Relaxed structures from a DFT study of interstitial B near the interface of SiO2 on Si(001) (model 2)

They can include metastable forms and reference structures, such as a clean host or a free molecule. Learned potentials proposed many of the starting structures, and made any amorphous part.

A periodic cell (BH6O84Si167, net moment 1 μB), relaxed in r2SCAN:
258
Lattice="12.1738 0 0 0 12.1738 0 0.0833 -0.0539 29.9199" pbc="T T T"
H 12.089 8.119 0.047
Si 9.036 6.925 0.25
Si 7.003 10.716 0.542
Si 4.079 5.216 0.674
O 7.815 7.898 0.702
Si 0.908 0.374 0.851
O 8.58 5.539 0.951
H 3.517 1.197 1.123
Si 10.044 2.966 1.096
O 3.85 6.77 1.062
Si 11.145 7.715 1.104
Si 4.901 1.731 1.223
Si 0.006 4.056 1.217
O 2.027 11.389 1.153
Si 10.888 11.601 1.272
O 2.97 9.064 1.891
Si 7.289 8.823 1.966
Si 6.135 0.023 2.216
Si 8.719 4.543 2.243
Si 1.117 2.302 2.313
Si 4.719 3.726 2.375
Si 3.525 7.614 2.421
Si 9.909 1.111 2.494
Si 12.041 6.023 2.467
Si 10.984 9.615 2.475
Si 2.5 10.528 2.462
Si 6.724 4.23 3.541
Si 5.571 7.965 3.517
Si 7.919 0.62 3.643
Si 9.022 9.15 3.629
Si 4.343 11.459 3.618
Si 2.947 2.963 3.688
Si 1.784 6.63 3.706
Si 10.264 5.409 3.827
Si 0.627 10.182 3.837
Si 11.634 1.772 3.888
Si 6.12 6.087 4.897
Si 3.67 1.121 4.983
Si 7.298 2.434 4.996
Si 9.631 7.304 5.042
Si 4.931 9.679 5.021
Si 8.492 10.953 5.025
Si 2.382 4.793 5.057
Si 0.045 12.065 5.139
Si 10.961 3.611 5.171
Si 1.216 8.384 5.169
Si 4.285 5.432 6.307
Si 1.893 0.516 6.43
Si 5.484 1.779 6.356
Si 9.101 2.985 6.434
Si 7.851 6.658 6.4
Si 11.495 7.838 6.43
Si 3.1 9.046 6.402
Si 6.705 10.315 6.404
Si 10.336 11.492 6.413
Si 0.61 4.22 6.494
Si 4.882 3.613 7.712
Si 3.68 7.224 7.741
Si 6.104 12.135 7.744
Si 9.733 1.143 7.77
Si 1.242 2.35 7.783
Si 8.493 4.831 7.762
Si 12.14 6.044 7.817
Si 7.284 8.485 7.762
Si 10.942 9.674 7.785
Si 2.488 10.864 7.778
Si 7.926 0.526 9.129
Si 11.573 1.722 9.13
Si 3.072 2.995 9.109
Si 6.688 4.198 9.124
Si 10.312 5.418 9.146
Si 1.833 6.672 9.116
Si 5.476 7.854 9.119
Si 9.11 9.072 9.125
Si 0.632 10.268 9.118
Si 4.309 11.499 9.118
Si 2.455 4.84 10.447
Si 3.678 1.145 10.455
Si 7.304 2.346 10.468
Si 10.935 3.562 10.457
Si 6.109 6.046 10.475
Si 9.729 7.272 10.486
Si 1.242 8.479 10.525
Si 4.896 9.677 10.488
Si 8.532 10.883 10.511
Si 12.184 12.058 10.508
Si 1.868 0.506 11.819
Si 5.487 1.727 11.831
Si 9.127 2.921 11.832
Si 0.604 4.222 11.752
Si 4.282 5.456 11.82
Si 7.927 6.657 11.851
Si 11.54 7.897 11.855
Si 3.088 9.11 11.876
Si 6.716 10.256 11.863
Si 10.368 11.421 11.902
Si 1.263 2.395 13.048
Si 4.91 3.601 13.123
Si 8.528 4.787 13.13
Si 12.128 6.029 13.11
Si 9.753 1.089 13.206
Si 3.739 7.287 13.213
Si 6.03 12.052 13.207
Si 7.386 8.479 13.263
Si 2.447 10.899 13.29
Si 10.953 9.626 13.388
Si 11.68 1.749 14.421
Si 3.054 3.029 14.408
Si 1.777 6.741 14.372
Si 7.886 0.402 14.508
Si 6.725 4.199 14.494
Si 10.339 5.333 14.495
Si 5.599 7.893 14.628
Si 0.645 10.306 14.72
Si 4.248 11.512 14.694
Si 9.136 8.922 14.82
Si 2.409 4.918 15.619
Si 7.419 2.326 15.737
Si 11.064 3.522 15.794
Si 3.65 1.327 15.876
Si 6.07 5.959 15.941
Si 0.106 0.096 15.956
Si 1.219 8.381 15.986
Si 9.673 6.88 16.111
Si 4.867 9.637 16.08
Si 8.478 10.866 16.072
Si 9.439 2.283 16.897
Si 3.969 6.023 16.947
Si 10.195 0.038 17.046
Si 0.634 4.476 17.043
Si 5.55 2.066 17.059
O 7.137 5.862 17.243
Si 11.659 7.318 17.216
Si 3.235 8.292 17.242
Si 1.86 0.938 17.359
B 8.461 5.752 17.509
Si 6.678 10.141 17.538
O 0.136 5.899 17.744
O 5.461 3.464 17.894
O 5.765 0.877 18.118
H 2.281 11.962 18.201
O 6.986 8.694 18.297
O 11.183 8.146 18.535
Si 1.671 3.07 18.568
Si 4.44 4.508 18.605
O 8.898 4.947 18.552
O 3.014 8.594 18.846
O 3.155 3.601 19.029
Si 5.964 11.79 19.079
Si 10.421 11.645 19.275
O 9.71 10.182 19.388
O 8.027 2.574 19.718
Si 10.215 8.681 19.704
O 4.511 11.444 19.712
Si 7.256 8.169 19.832
O 11.964 11.591 19.829
Si 8.934 3.931 19.856
O 5.215 5.189 19.862
O 8.866 7.785 19.916
O 0.855 3.188 19.958
O 6.98 0.124 20.246
O 9.588 0.482 20.224
O 10.44 3.387 20.162
Si 2.995 8.375 20.451
Si 8.169 1.173 20.574
Si 5.633 6.562 20.645
H 7.019 9.323 20.746
O 2.203 0.132 20.763
O 4.254 7.429 20.879
O 1.562 7.782 20.927
Si 11.799 2.964 20.956
O 11.176 8.801 20.987
Si 3.522 11.357 20.984
Si 0.602 0.041 21.1
O 8.384 4.726 21.158
O 3.089 9.815 21.166
O 12.019 1.433 21.454
Si 0.161 7.957 21.729
O 11.698 6.479 21.861
H 8.177 1.452 22.01
O 6.284 6.019 22.049
O 11.883 3.877 22.273
O 4.381 11.755 22.278
Si 7.357 4.854 22.413
O 0.563 11.25 22.375
O 6.622 3.431 22.717
Si 11.892 5.326 22.961
O 0.347 8.747 23.14
Si 0.079 10.294 23.565
O 5.008 1.586 23.735
O 1.122 5.642 23.674
Si 4.569 0.041 23.803
O 8.175 5.228 23.762
O 10.689 10.65 23.807
Si 6.155 2.653 24.07
O 10.755 5.438 24.089
O 5.696 11.379 24.59
O 3.152 12.013 24.551
Si 9.425 4.804 24.709
O 7.383 1.868 24.791
O 9.613 3.19 24.759
O 8.187 10.648 24.785
O 5.543 6.353 24.942
O 6.319 8.86 24.949
O 0.956 10.592 24.902
O 3.206 5.143 25.005
Si 9.717 11.072 25.03
O 5.518 3.747 25.065
O 9.697 0.523 25.193
Si 1.618 5.321 25.166
Si 6.703 10.38 25.342
Si 8.88 1.908 25.424
Si 4.72 5.072 25.487
Si 2.385 11.014 25.549
O 0.935 3.906 25.611
Si 6.023 7.581 25.874
O 3.295 9.713 25.876
O 1.237 6.561 26.15
O 9.235 5.416 26.19
O 10.277 10.178 26.252
O 2.898 2.42 26.538
O 7.351 7.194 26.711
O 0.433 1.494 26.834
Si 1.358 2.85 26.771
O 4.838 7.898 26.925
O 8.786 2.186 27.011
O 6.623 10.524 26.973
O 2.154 11.715 26.984
O 4.712 5.132 27.105
H 3.601 2.572 27.179
Si 8.246 5.999 27.323
Si 3.7 8.976 27.273
Si 1.059 7.377 27.545
O 11.985 8.453 27.471
Si 11.105 9.831 27.583
Si 0.876 0.188 27.72
O 7.278 4.778 27.79
O 2.391 8.249 27.881
O 11.994 11.153 27.893
O 5.396 2.883 28.077
O 1.137 3.635 28.151
Si 5.737 4.475 28.153
O 5.455 0.262 28.274
O 4.378 10.018 28.327
Si 5.792 10.836 28.359
O 9.271 0.106 28.498
Si 8.865 1.676 28.527
O 9.101 6.594 28.563
O 0.894 6.228 28.695
O 9.983 9.735 28.777
Si 5.838 1.642 29.039
O 1.224 0.732 29.206
O 7.435 1.778 29.266
Si 1.285 4.747 29.29
O 9.856 2.601 29.407
O 5.455 5.09 29.611
Si 9.373 11.05 29.59
O 2.851 4.696 29.762

A periodic cell (BH6O84Si167, net moment 1 μB), relaxed in r2SCAN:
258
Lattice="12.1738 0 0 0 12.1738 0 0.0833 -0.0539 29.9199" pbc="T T T"
H 12.076 8.176 0.053
Si 9.032 6.946 0.249
Si 7.004 10.731 0.546
Si 4.1 5.229 0.685
O 7.806 7.903 0.715
Si 0.926 0.391 0.815
O 8.596 5.545 0.931
H 3.51 1.212 1.126
Si 10.056 2.988 1.1
O 3.865 6.787 1.052
Si 11.14 7.741 1.103
O 2.038 11.404 1.131
Si 4.894 1.743 1.218
Si 0.014 4.073 1.233
Si 10.9 11.624 1.251
O 2.982 9.084 1.871
Si 7.289 8.841 1.97
Si 6.137 0.044 2.207
Si 8.728 4.566 2.237
Si 1.13 2.312 2.297
Si 4.731 3.737 2.376
Si 3.534 7.636 2.406
Si 2.508 10.547 2.442
Si 9.919 1.127 2.481
Si 12.047 6.052 2.46
Si 10.985 9.643 2.466
Si 6.735 4.251 3.529
Si 5.574 7.986 3.509
Si 7.925 0.643 3.625
Si 9.026 9.178 3.621
Si 4.348 11.478 3.603
Si 2.952 2.98 3.676
Si 1.793 6.656 3.69
Si 10.27 5.44 3.817
Si 0.634 10.205 3.817
Si 11.645 1.791 3.87
Si 6.13 6.107 4.882
Si 3.68 1.141 4.963
Si 7.312 2.458 4.979
Si 2.392 4.819 5.034
Si 9.638 7.333 5.032
Si 4.936 9.701 5.007
Si 8.495 10.982 5.009
Si 10.975 3.637 5.147
Si 0.053 12.087 5.118
Si 1.224 8.411 5.15
Si 5.493 1.805 6.331
Si 4.295 5.454 6.284
Si 1.901 0.542 6.4
Si 9.118 3.011 6.41
Si 7.859 6.68 6.386
Si 11.505 7.867 6.411
Si 3.105 9.073 6.382
Si 6.711 10.337 6.385
Si 10.341 11.521 6.387
Si 0.622 4.251 6.469
Si 6.113 -0.012 7.712
Si 9.752 1.173 7.743
Si 1.263 2.379 7.748
Si 4.893 3.636 7.689
Si 8.509 4.852 7.743
Si 3.687 7.247 7.712
Si 7.289 8.508 7.742
Si 2.495 10.899 7.748
Si 12.149 6.071 7.793
Si 10.948 9.707 7.755
Si 7.935 0.558 9.086
Si 11.601 1.755 9.092
Si 3.083 3.015 9.085
Si 6.699 4.22 9.098
Si 10.329 5.439 9.128
Si 1.844 6.696 9.087
Si 5.475 7.883 9.092
Si 9.121 9.095 9.092
Si 0.636 10.31 9.08
Si 4.314 11.54 9.081
Si 3.702 1.174 10.441
Si 7.307 2.363 10.438
Si 10.962 3.577 10.431
Si 2.459 4.859 10.415
Si 6.112 6.072 10.438
Si 4.886 9.719 10.443
Si 9.744 7.297 10.457
Si 1.245 8.518 10.47
Si 8.545 10.918 10.457
Si 0.046 12.108 10.475
Si 0.624 4.231 11.742
Si 1.907 0.527 11.814
Si 5.502 1.764 11.831
Si 9.142 2.927 11.778
Si 4.286 5.468 11.777
Si 7.925 6.704 11.805
Si 11.569 7.922 11.811
Si 3.069 9.16 11.826
Si 6.708 10.322 11.788
Si 10.39 11.469 11.828
Si 1.314 2.411 13.05
Si 8.529 4.802 13.036
Si 4.918 3.643 13.125
Si 12.152 6.056 13.08
Si 3.708 7.318 13.111
Si 9.75 1.097 13.165
Si 7.366 8.564 13.173
Si 6.04 12.074 13.198
Si 11.003 9.694 13.289
Si 2.468 10.917 13.305
Si 11.695 1.731 14.344
Si 1.823 6.713 14.345
Si 10.305 5.401 14.4
Si 7.886 0.429 14.507
Si 3.099 3.035 14.454
Si 6.761 4.257 14.454
Si 5.536 7.949 14.481
Si 9.155 9.099 14.652
Si 0.646 10.304 14.714
Si 4.291 11.49 14.721
Si 11.081 3.556 15.612
Si 7.411 2.379 15.683
Si 2.557 4.966 15.672
Si 6.369 6.182 15.767
Si 9.42 7.055 15.835
Si 0.056 0.104 15.943
Si 3.695 1.295 15.914
Si 1.178 8.315 15.94
Si 4.883 9.565 16.102
Si 8.504 10.913 16.093
O 7.868 6.658 16.394
Si 9.435 2.469 16.86
Si 0.618 4.471 16.936
Si 4.254 6.031 16.988
Si 10.167 0.166 17.116
Si 5.613 2.019 17.109
Si 11.485 7.275 17.091
Si 1.834 0.907 17.314
Si 3.229 8.209 17.26
Si 6.764 9.971 17.55
O 12.105 5.835 17.589
O 5.441 3.38 17.996
B 9.028 4.003 17.973
O 6 0.864 18.171
H 2.216 11.953 18.203
O 11.31 8.151 18.448
Si 1.535 3.007 18.496
Si 4.37 4.41 18.65
O 3.007 3.574 18.944
O 3.009 8.495 18.872
Si 6.038 11.666 19.003
O 8.859 4.452 19.183
O 9.86 10.21 19.251
Si 10.494 11.7 19.33
O 8.844 7.864 19.411
Si 7.299 8.431 19.372
Si 10.244 8.676 19.524
O 6.288 7.162 19.588
O 4.559 11.395 19.626
O 12.053 11.689 19.831
O 0.667 2.992 19.868
O 4.97 4.927 20.069
O 7.064 11.926 20.24
O 7.942 2.266 20.439
O 9.65 0.289 20.486
Si 2.942 8.308 20.48
Si 8.927 3.535 20.553
H 7.117 9.293 20.567
Si 5.391 6.359 20.691
O 2.318 0.01 20.794
O 10.416 3.007 20.785
Si 8.153 0.718 20.924
O 1.446 7.893 20.93
O 10.996 8.644 20.94
O 4.048 7.224 20.989
Si 3.658 11.267 20.959
Si 11.962 2.788 21.193
O 3.26 9.723 21.178
Si 0.736 12.099 21.157
O 0.141 1.312 21.741
O 8.462 4.58 21.663
Si 12.198 7.884 21.703
O 11.709 6.346 21.783
O 6.259 6.021 22.032
O 4.539 11.716 22.229
O 0.616 10.978 22.291
H 8.035 0.626 22.383
O 0.083 3.832 22.375
Si 7.228 4.879 22.663
O 6.449 3.475 22.902
Si 11.907 5.284 22.972
O 0.097 8.612 23.159
Si 12.189 10.186 23.549
Si 4.562 -0.03 23.781
O 4.896 1.543 23.814
O 1.005 5.802 23.8
O 10.676 10.726 23.785
O 10.614 5.322 23.927
O 7.961 5.306 24.047
Si 6.008 2.623 24.211
O 3.104 11.85 24.414
O 5.682 11.357 24.623
O 9.468 3.175 24.74
Si 9.346 4.797 24.747
O 8.177 10.591 24.771
O 7.254 1.839 24.904
O 6.28 8.834 24.947
O 0.923 10.452 24.871
O 5.457 6.33 24.982
Si 9.69 11.074 25.023
O 3.12 5.163 25.077
O 9.602 0.52 25.215
O 5.359 3.693 25.221
Si 1.54 5.383 25.247
Si 6.695 10.344 25.346
Si 8.78 1.899 25.461
Si 2.343 10.933 25.496
O 0.841 3.962 25.646
Si 4.625 5.074 25.576
Si 6.003 7.559 25.884
O 3.269 9.669 25.905
O 9.331 5.406 26.248
O 10.288 10.177 26.228
O 1.214 6.605 26.255
O 2.832 2.443 26.517
O 7.37 7.169 26.652
O 0.381 1.536 26.846
Si 1.302 2.891 26.782
O 2.098 11.738 26.874
O 8.763 2.218 27.04
O 4.864 7.913 26.979
O 6.641 10.496 26.978
H 3.546 2.604 27.143
O 4.66 5.176 27.19
Si 8.267 6.002 27.316
Si 3.709 8.982 27.314
O 11.992 8.497 27.532
Si 1.061 7.423 27.642
Si 11.091 9.862 27.585
Si 0.863 0.211 27.681
O 7.27 4.795 27.763
O 11.968 11.193 27.883
O 2.409 8.275 27.965
O 5.399 2.903 28.083
O 1.134 3.679 28.166
Si 5.738 4.495 28.174
O 5.513 0.282 28.253
O 4.382 10.064 28.329
Si 5.814 10.85 28.357
O 9.246 0.136 28.509
Si 8.858 1.709 28.553
O 9.083 6.632 28.562
O 0.903 6.267 28.785
O 9.956 9.768 28.762
Si 5.846 1.663 29.042
O 1.265 0.728 29.166
O 7.437 1.83 29.308
Si 1.302 4.768 29.326
O 9.872 2.628 29.409
O 5.496 5.093 29.645
Si 9.361 11.076 29.595
O 2.875 4.699 29.771

A periodic cell (BH6O84Si167, charge -1), relaxed in r2SCAN:
258
Lattice="12.1738 0 0 0 12.1738 0 0.0833 -0.0539 29.9199" pbc="T T T"
H 12.109 8.165 0.042
Si 9.057 6.936 0.203
Si 7.015 10.736 0.538
Si 4.098 5.242 0.675
O 7.843 7.921 0.66
Si 0.929 0.396 0.817
O 8.597 5.56 0.919
H 3.51 1.224 1.132
Si 10.047 2.995 1.081
O 3.876 6.798 1.058
Si 11.156 7.741 1.084
O 2.041 11.411 1.138
Si 4.896 1.75 1.227
Si 0.012 4.079 1.211
Si 10.903 11.63 1.255
Si 7.311 8.832 1.94
O 2.987 9.094 1.88
Si 6.138 0.044 2.211
Si 8.729 4.58 2.229
Si 1.131 2.324 2.293
Si 4.732 3.752 2.374
Si 3.542 7.645 2.416
Si 9.916 1.14 2.475
Si 12.052 6.053 2.453
Si 10.992 9.642 2.46
Si 2.51 10.556 2.454
Si 6.737 4.268 3.534
Si 5.588 7.998 3.511
Si 7.925 0.655 3.629
Si 9.03 9.18 3.616
Si 4.348 11.489 3.618
Si 2.953 2.997 3.683
Si 1.794 6.665 3.696
Si 10.271 5.448 3.814
Si 0.634 10.211 3.825
Si 11.644 1.801 3.869
Si 6.134 6.124 4.898
Si 3.679 1.158 4.98
Si 7.31 2.473 4.987
Si 9.64 7.341 5.038
Si 4.943 9.712 5.023
Si 8.492 10.989 5.012
Si 2.393 4.833 5.052
Si 0.05 12.097 5.127
Si 10.974 3.645 5.151
Si 1.223 8.417 5.163
Si 4.297 5.476 6.307
Si 1.895 0.553 6.42
Si 5.494 1.826 6.352
Si 9.117 3.025 6.422
Si 7.864 6.7 6.406
Si 11.501 7.879 6.429
Si 3.105 9.08 6.4
Si 6.713 10.362 6.411
Si 10.333 11.536 6.4
Si 0.617 4.263 6.482
Si 4.896 3.66 7.715
Si 3.691 7.266 7.75
Si 6.113 0.017 7.75
Si 9.741 1.187 7.767
Si 1.25 2.393 7.769
Si 8.518 4.867 7.76
Si 12.146 6.082 7.816
Si 7.291 8.531 7.771
Si 10.933 9.723 7.773
Si 2.49 10.905 7.77
Si 7.937 0.585 9.141
Si 11.581 1.785 9.124
Si 3.074 3.038 9.099
Si 6.714 4.239 9.121
Si 1.837 6.71 9.117
Si 5.484 7.906 9.136
Si 9.116 9.121 9.137
Si 0.615 10.33 9.097
Si 4.306 11.553 9.113
Si 10.327 5.462 9.162
Si 2.454 4.869 10.449
Si 3.68 1.197 10.457
Si 7.318 2.402 10.495
Si 10.948 3.607 10.484
Si 6.143 6.085 10.469
Si 9.734 7.317 10.502
Si 1.222 8.539 10.488
Si 4.901 9.748 10.496
Si 8.538 10.939 10.523
Si 12.195 12.131 10.497
Si 1.865 0.585 11.833
Si 5.489 1.757 11.839
Si 0.613 4.262 11.796
Si 4.313 5.455 11.775
Si 3.045 9.188 11.825
Si 9.131 3.013 11.877
Si 7.935 6.723 11.882
Si 11.553 7.945 11.858
Si 6.726 10.317 11.893
Si 10.383 11.519 11.892
Si 3.751 7.334 13.05
Si 1.256 2.438 13.132
Si 4.934 3.62 13.133
Si 12.126 6.08 13.146
Si 9.733 1.163 13.235
Si 8.508 4.872 13.202
Si 7.372 8.543 13.303
Si 10.999 9.728 13.339
Si 2.455 10.977 13.283
Si 6.045 12.107 13.255
Si 1.892 6.709 14.275
Si 11.616 1.84 14.49
Si 3.112 3.007 14.458
Si 6.676 4.308 14.544
Si 5.511 7.831 14.527
Si 7.873 0.525 14.589
Si 10.314 5.48 14.576
Si 0.666 10.388 14.718
Si 4.268 11.479 14.73
Si 9.196 9.134 14.771
Si 2.491 4.926 15.623
Si 7.376 2.452 15.827
Si 1.575 8.453 15.791
Si 3.683 1.266 15.945
Si 10.975 3.635 15.867
Si 6.25 6.138 15.918
Si 12.178 0.155 16.017
Si 9.962 7.278 16.065
Si 4.902 9.544 16.062
Si 8.514 10.994 16.135
Si 4.136 5.952 16.923
Si 0.644 4.544 16.973
Si 12.101 7.529 17.036
Si 10.109 0.268 17.23
Si 5.569 1.976 17.204
Si 9.314 2.583 17.179
Si 1.81 0.945 17.338
Si 3.381 8.184 17.314
Si 6.72 10.011 17.453
O 0.254 6.02 17.624
B 9.154 7.061 17.947
O 5.297 3.314 18.084
O 6.014 0.862 18.303
O 7.848 6.969 18.251
H 2.164 12.005 18.253
O 12.136 8.523 18.365
Si 1.482 3.038 18.514
O 9.059 3.299 18.662
Si 4.265 4.423 18.661
O 3.047 8.36 18.936
O 9.97 7.307 19.024
Si 7.122 8.231 19.009
O 10.053 9.985 18.992
Si 5.977 11.578 18.984
O 2.903 3.621 19.091
Si 10.854 8.628 19.33
Si 10.479 11.527 19.335
O 4.481 11.328 19.575
O 5.836 7.534 19.709
O 0.471 2.915 19.785
O 12.032 11.616 19.858
O 4.939 5 20.022
H 7.954 8.766 20.107
Si 8.864 3.093 20.255
O 6.985 11.568 20.266
O 7.889 1.84 20.543
Si 2.945 8.231 20.55
O 9.58 12.005 20.599
Si 5.28 6.405 20.732
O 2.303 12.129 20.788
O 10.292 2.759 20.932
O 11.204 8.732 20.888
Si 3.637 11.211 20.941
Si 8.086 0.303 21.013
O 8.226 4.392 20.992
O 1.469 7.821 21.034
Si 11.879 2.702 21.176
O 3.91 7.108 21.232
O 3.266 9.669 21.205
Si 0.729 12.046 21.163
O 0.172 1.268 21.757
O 11.636 6.382 21.846
Si 12.233 7.88 21.785
O 6.334 5.995 21.907
O 4.532 11.69 22.197
O 12.229 3.825 22.271
Si 7.313 4.753 22.289
O 0.643 10.94 22.318
H 7.934 0.172 22.465
O 6.516 3.406 22.744
Si 11.961 5.255 22.944
O 0.081 8.6 23.245
O 8.219 5.18 23.574
Si 12.197 10.187 23.583
Si 4.569 -0.025 23.737
O 4.925 1.544 23.74
O 1.12 5.743 23.699
O 10.685 10.735 23.794
O 10.79 5.259 24.041
Si 6.068 2.615 24.083
O 3.116 11.877 24.401
Si 9.39 4.754 24.613
O 5.684 11.369 24.598
O 9.516 3.141 24.733
O 7.293 1.824 24.809
O 8.177 10.602 24.766
O 6.285 8.851 24.946
O 0.93 10.484 24.901
O 3.21 5.196 25.008
O 5.589 6.316 24.961
Si 9.693 11.07 25.026
O 5.452 3.704 25.097
O 9.621 0.509 25.239
Si 1.624 5.38 25.174
Si 6.693 10.364 25.334
Si 8.789 1.886 25.438
Si 4.714 5.065 25.502
Si 2.367 10.959 25.49
O 0.948 3.958 25.608
Si 6.02 7.573 25.88
O 3.291 9.686 25.879
O 9.165 5.431 26.07
O 1.256 6.605 26.175
O 10.276 10.157 26.225
O 2.906 2.441 26.512
O 7.354 7.232 26.725
O 0.441 1.536 26.815
Si 1.372 2.888 26.756
O 4.826 7.879 26.927
O 2.149 11.744 26.885
O 8.714 2.205 27.019
O 6.636 10.522 26.966
H 3.615 2.594 27.146
O 4.696 5.131 27.12
Si 8.251 6.006 27.274
Si 3.707 8.975 27.283
O 11.994 8.479 27.482
Si 1.067 7.407 27.572
Si 11.109 9.854 27.565
Si 0.892 0.21 27.668
O 7.277 4.795 27.758
O 11.996 11.186 27.837
O 2.398 8.274 27.923
O 5.414 2.891 28.079
O 1.168 3.662 28.144
Si 5.745 4.485 28.152
O 5.477 0.272 28.267
O 4.396 10.028 28.316
Si 5.811 10.845 28.354
O 9.274 0.137 28.491
Si 8.85 1.701 28.533
O 9.132 6.574 28.513
O 0.895 6.249 28.709
O 9.992 9.77 28.761
Si 5.84 1.651 29.048
O 1.261 0.723 29.162
O 7.435 1.788 29.305
Si 1.3 4.767 29.294
O 9.851 2.639 29.387
O 5.476 5.106 29.609
Si 9.381 11.08 29.584
O 2.866 4.728 29.763
